Q: What does DFT-PBEsol give for Cu₂AgO₄ (No. 74)?
A: The electronic DOS in a window of about ±0.4 eV centered on the Fermi energy is 0.465 states/eV per atom and the total energy with respect to the P1̄ configuration with 67% unlike-atom pairs is 45.90 meV atom⁻¹.

Q: What does DFT-r2SCAN give for VAg₃Sc₃Te₈ (No. 166) (at 1.5 GPa)?
A: The electronic DOS in a window of about ±0.4 eV centered on the Fermi energy is 0.330 states/eV per atom, the spin polarisation in the vicinity of the Fermi level is 40.71 % and the largest single-site spin moment (m_max) is 1.884 μ_B.

Task: estimate the DFT-PBEsol result for AgNiPt₄ (No. 123) (spins alternating (001) planes).
Answer: electronic DOS in a window of about ±0.4 eV centered on the Fermi energy 1.206 states/eV per atom, largest single-site spin moment (m_max) 0.680 μ_B and relative energy E_rel (FM-initialized state taken as zero) -3.69 meV per Ni atom

Task: estimate the rVV10+SOC result for TaZr₃Se₈ (No. 166).
Answer: electronic DOS in a window of about ±0.4 eV centered on the Fermi energy 0.350 states/eV per atom

Task: estimate the DFT-HSE06 result for HgSn₄PbSe₆ (No. 10) (+3% biaxial strain in the (010) plane).
Answer: electronic DOS in a window of about ±0.4 eV centered on the Fermi energy 0.112 states/eV per atom

Task: estimate the DFT (LDA) result for Zn₃FeZr₂ (No. 194).
Answer: electronic DOS in a window of about ±0.4 eV centered on the Fermi energy 0.964 states/eV per atom and spin polarisation in the vicinity of the Fermi level -15.75 %

Task: estimate the DFT-PBEsol result for TiCr2RuC2 (P63/mmc).
Answer: electronic DOS in a window of about ±0.4 eV centered on the Fermi energy 0.784 states/eV per atom, Voigt–Reuss–Hill shear modulus 129.3 GPa, Young's modulus (Voigt–Reuss–Hill average) 336.7 GPa, stiffness matrix element C11 472.9 GPa, stiffness matrix element C12 160.3 GPa and stiffness matrix element C13 191.4 GPa

Q: What does r2SCAN+SOC give for SbTl₃ (No. 221)?
A: The electronic DOS in a window of about ±0.4 eV centered on the Fermi energy is 0.459 states/eV per atom.

Q: What does DFT-r2SCAN give for Ru₄OsCrTa₆ (No. 71)?
A: The electronic DOS in a window of about ±0.4 eV centered on the Fermi energy is 0.825 states/eV per atom.

Q: What does DFT-HSE06 give for Mn6Fe3Co2Ni (Cm) (+0.5% biaxial strain in the (001) plane)?
A: The electronic DOS in a window of about ±0.4 eV centered on the Fermi energy is 0.750 states/eV per atom, the strain energy E_s is 0.924 meV atom⁻¹ and the average of the two in-plane principal stresses (tension taken as positive) is 2.884 GPa.

Task: estimate the MS2 result for MoWZr2S8 (P3m1).
Answer: electronic DOS in a window of about ±0.4 eV centered on the Fermi energy 0.227 states/eV per atom

Q: What does r2SCAN+SOC give for Ta₇Hf₂C₆ (No. 1)?
A: The electronic DOS in a window of about ±0.4 eV centered on the Fermi energy is 0.260 states/eV per atom.

Q: What does vdW-DF2 give for Cd7SSe5Te (R3m)?
A: The electronic DOS in a window of about ±0.4 eV centered on the Fermi energy is 0.230 states/eV per atom.

Task: estimate the DFT-PBEsol result for GaNbZrC (No. 187) (P-6m2 order with 0% unlike pairs).
Answer: electronic DOS in a window of about ±0.4 eV centered on the Fermi energy 0.398 states/eV per atom and total energy with respect to the P6̄m2 configuration with 33% unlike-atom pairs 23.54 meV atom⁻¹

Task: estimate the DFT (LDA) result for Ni₃Pd₃GeSi₅ (No. 99) (-1.2% uniaxial strain along [110]).
Answer: electronic DOS in a window of about ±0.4 eV centered on the Fermi energy 0.302 states/eV per atom

Task: estimate the DFT (LDA) result for NbTaSe (No. 107).
Answer: electronic DOS in a window of about ±0.4 eV centered on the Fermi energy 0.613 states/eV per atom

Q: What does DFT-HSE06 give for Pd₁₅Nb₂HfSi₃ (No. 65) (+1.6% uniaxial strain along [010])?
A: The electronic DOS in a window of about ±0.4 eV centered on the Fermi energy is 0.459 states/eV per atom.

Q: What does DFT-PBEsol give for Nb₅Ba₂O₉ (No. 123) (+1.5% biaxial strain in the (100) plane)?
A: The electronic DOS in a window of about ±0.4 eV centered on the Fermi energy is 0.217 states/eV per atom, the strain energy E_s is 7.543 meV atom⁻¹ and the average of the two in-plane principal stresses (tension taken as positive) is 5.990 GPa.

Task: estimate the HSE06+D3(BJ) result for TaW3Se8 (P-6m2).
Answer: electronic DOS in a window of about ±0.4 eV centered on the Fermi energy 0.149 states/eV per atom

Q: What does TM give for Co5Ti6 (Immm) (on the lattice of Co5Al6)?
A: The electronic DOS in a window of about ±0.4 eV centered on the Fermi energy is 1.084 states/eV per atom.

Task: estimate the DFT-r2SCAN result for Mn₅WSc₄ (No. 123) (spins ferromagnetic).
Answer: electronic DOS in a window of about ±0.4 eV centered on the Fermi energy 1.059 states/eV per atom, spin polarisation in the vicinity of the Fermi level -33.86 % and largest single-site spin moment (m_max) 3.900 μ_B

Task: estimate the HSE06+D3(BJ) result for WVS₂Se₂ (No. 164).
Answer: electronic DOS in a window of about ±0.4 eV centered on the Fermi energy 0.111 states/eV per atom, spin polarisation in the vicinity of the Fermi level -42.88 % and largest single-site spin moment (m_max) 1.032 μ_B

Q: What does rVV10 give for ordered MnTe₀.₃₇₅Se₀.₆₂₅ (No. 8) (on the lattice of Zn8Te3Se5)?
A: The electronic DOS in a window of about ±0.4 eV centered on the Fermi energy is 0.901 states/eV per atom, the spin polarisation in the vicinity of the Fermi level is -5.70 % and the largest single-site spin moment (m_max) is 4.098 μ_B.

Task: estimate the DFT (LDA) result for MnSc₃Mg₂S₈ (No. 166).
Answer: electronic DOS in a window of about ±0.4 eV centered on the Fermi energy 0.195 states/eV per atom, spin polarisation in the vicinity of the Fermi level 46.01 % and largest single-site spin moment (m_max) 3.662 μ_B

Task: estimate the DFT-HSE06 result for Mg5CrNi2O8 (P4/mmm).
Answer: electronic DOS in a window of about ±0.4 eV centered on the Fermi energy 0.061 states/eV per atom, spin polarisation in the vicinity of the Fermi level -50.74 % and largest single-site spin moment (m_max) 3.176 μ_B

Q: What does DFT-HSE06 give for Sn₂Ag₂Ca₃As₄ (No. 164) (on the lattice of Ca3Ag2Sn2P4)?
A: The electronic DOS in a window of about ±0.4 eV centered on the Fermi energy is 0.124 states/eV per atom.

Q: What does DFT (LDA) give for PdNb₂Ta₈ (No. 12)?
A: The electronic DOS in a window of about ±0.4 eV centered on the Fermi energy is 0.979 states/eV per atom.

Task: estimate the DFT-PBEsol result for IrLa₂O₅ (No. 87) (+1.6% biaxial strain in the (100) plane).
Answer: electronic DOS in a window of about ±0.4 eV centered on the Fermi energy 0.601 states/eV per atom, strain energy E_s 5.271 meV atom⁻¹ and average of the two in-plane principal stresses (tension taken as positive) 3.633 GPa

Task: estimate the DFT-HSE06 result for SnIn₃Ag₈ (No. 160) (+2% uniaxial strain along [0001]).
Answer: electronic DOS in a window of about ±0.4 eV centered on the Fermi energy 0.309 states/eV per atom, strain energy E_s 1.785 meV atom⁻¹ and axial stress under uniaxial loading (tensile positive) 1.527 GPa

Task: estimate the DFT-r2SCAN result for LaZn3O4 (Pm-3n).
Answer: electronic DOS in a window of about ±0.4 eV centered on the Fermi energy 0.171 states/eV per atom

Q: What does r2SCAN+rVV10 give for ordered MoReS₃.₅Te₀.₅ (No. 6)?
A: The electronic DOS in a window of about ±0.4 eV centered on the Fermi energy is 0.491 states/eV per atom.

Task: estimate the LAK result for Ru2Co3Si10 (R-3m) (at 7.5 GPa).
Answer: electronic DOS in a window of about ±0.4 eV centered on the Fermi energy 0.347 states/eV per atom